With DD-r2SCAN, we obtain for a complex of substitutional Sb and interstitial Si in Si (net spin 1 μB at charge +2 and 0 μB at charge +1) (remark: it has rearranged away from the named sites; the pair isn't bound at some charges; such values missed their lab check) a relaxation energy (charge +2, from the geometry of charge +1) of 0.19 eV, a Huang Rhys factor (charge +2, from the geometry of charge +1) of 9.6, an effective phonon energy (charge +2, along the +2/+1 configuration coordinate) of 20 meV, a relaxation energy (charge +1, from the geometry of charge +2) of 0.16 eV, a Huang Rhys factor (charge +1, from the geometry of charge +2) of 9.0 and an effective phonon energy (charge +1, along the +2/+1 configuration coordinate) of 18 meV.
With HISS, we obtain for a complex of a substitutional S impurity at the O site and a substitutional Zr impurity at the Si site in α-quartz SiO2 (P3221) (net spin 1 μB at charge +1 and 0 μB at charge 0) (remark: it has rearranged away from the named sites; such values missed their lab check) a relaxation energy (charge +1, from the geometry of charge 0) of 1.66 eV and a relaxation energy (charge 0, from the geometry of charge +1) of 1.56 eV.
Calculations on Ba on Hf's site next to Ta on Hf's site in monoclinic HfO2 (P21/c) (net spin 0 μB at charge +1 and 1 μB at charge 0) with hybrid DFT (HSE06) (remark: one charge is never the lowest (negative U); from an extrapolated curve; such values missed their lab check) yield a relaxation energy (charge +1, from the geometry of charge 0) of 2.49 eV and a Huang Rhys factor (charge +1, from the geometry of charge 0) of 52.
With hybrid DFT (HSE06), we obtain for a complex of a substitutional Y impurity at the Al site and an O vacancy in alpha-Al2O3 (net spin 0 μB at charge 0 and 1 μB at charge -1) (remark: such values missed their lab check) a relaxation energy (charge 0, from the geometry of charge -1) of 1.25 eV, a Huang Rhys factor (charge 0, from the geometry of charge -1) of 22, an effective phonon energy (charge 0, along the 0/-1 configuration coordinate) of 45 meV, a relaxation energy (charge -1, from the geometry of charge 0) of 1.27 eV, a Huang Rhys factor (charge -1, from the geometry of charge 0) of 22 and an effective phonon energy (charge -1, along the 0/-1 configuration coordinate) of 47 meV.
With hybrid DFT (HSE06), we obtain for a complex of a substitutional Cl impurity at the C site and the H interstitial in 4H-SiC (P63mc) (on the hexagonal site of C, net spin 0 μB at charge 0 and 1 μB at charge -1) (remark: a lower electronic state was found; depends on the cell's size; such values missed their lab check) a relaxation energy (charge 0, from the geometry of charge -1) of 0.61 eV, a Huang Rhys factor (charge 0, from the geometry of charge -1) of 11, an effective phonon energy (charge 0, along the 0/-1 configuration coordinate) of 51 meV, a relaxation energy (charge -1, from the geometry of charge 0) of 0.46 eV, a Huang Rhys factor (charge -1, from the geometry of charge 0) of 8.9 and an effective phonon energy (charge -1, along the 0/-1 configuration coordinate) of 46 meV.
Calculations on Cd on Ga's site in β-Ga2O3 (C2/m) (on the Ga site with 6 O neighbours at a mean 2.00 Å, net spin 2 μB at charge +1 and 1 μB at charge 0) with hybrid DFT (HSE06) (remark: such values missed their lab check) yield a relaxation energy (charge +1, from the geometry of charge 0) of 0.66 eV, a Huang Rhys factor (charge +1, from the geometry of charge 0) of 14, an effective phonon energy (charge +1, along the +1/0 configuration coordinate) of 33 meV, a relaxation energy (charge 0, from the geometry of charge +1) of 0.74 eV, a Huang Rhys factor (charge 0, from the geometry of charge +1) of 15 and an effective phonon energy (charge 0, along the +1/0 configuration coordinate) of 38 meV.